{"formula": "La3SiN", "sg": "Cmcm", "xc": "r²SCAN", "density of states N(E) averaged over approximately E_F ± 0.2 eV [states/eV per atom]": 0.880}
{"formula": "CaPt2ZnSi", "sg": "P4/nmm", "xc": "AM05", "cell volume per atom [Å3/atom]": 17.5}
{"formula": "Ca6Mg2CN", "sg": "P4/mmm", "case": "at 0.5 GPa", "xc": "CHGNet 0.3.0 (machine-learned potential)", "cell volume per atom [Å3/atom]": 25.5}
{"formula": "KLaSSe", "sg": "R3m", "xc": "PBEsol", "Debye characteristic temperature from elastic data [K]": 250.2}
{"formula": "orthorhombic CoCu6", "sg": "Fmmm, #69", "xc": "EAM (force field)", "remark": "doubtful: it relaxed to a cell whose proportions differ from the given one's by over 8%; without LO-TO splitting", "highest phonon wavenumber at q = 0 (without LO–TO splitting) [cm^-1]": 263}
{"formula": "rhombohedral MgY2Ni9", "sg": "R3m, #160", "case": "-0.75% biaxial strain in the (10-10) plane", "xc": "PBEsol", "cell volume per atom [Å3/atom]": 13.2}
{"formula": "K2CdSnI6", "sg": "R3", "xc": "r²SCAN", "cell volume per atom [Å3/atom]": 42.9}
{"formula": "tetragonal HfV2N", "sg": "P4/nmm, #129", "xc": "PBEsol", "cell volume per atom [Å3/atom]": 12.5}
{"formula": "trigonal NaInHfF6", "sg": "P312, #149", "xc": "WC", "hole eff. mass (directional harmonic avg.) [m0]": 1.628}
{"formula": "tetragonal CrCoPt6", "sg": "P4mm, #99", "case": "+2% biaxial strain in the (001) plane, other dimensions held", "xc": "PBEsol+DMFT", "largest long-lived d-shell local moment in the paramagnetic state [μB]": 3.636, "max. instantaneous d moment [μB]": 3.858}
{"formula": "triclinic Li2HgSiSe3Te", "sg": "P1, #1", "case": "P1 order with 50% unlike pairs", "xc": "MACE-MPA-0 (machine-learned potential)", "enthalpy of formation [eV atom⁻¹]": -0.65}
{"formula": "orthorhombic ReMo3S8", "sg": "Imm2, #44", "xc": "r2SCAN+D3(BJ)", "crystal density [g/cc]": 5.669, "average nearest-neighbor distance [Å]": 2.389, "a [Å]": 3.161, "b lattice parameter [Å]": 24.61, "lattice parameter c [Å]": 5.502, "mean distance between the rhenium site and the 6 closest atoms [Å]": 2.385}